At the HISS level, the (100) surface of EuZn2Sn2 in P4/nmm (4.5 Å film) shows a maximum local spin moment of 7.004 μ_B.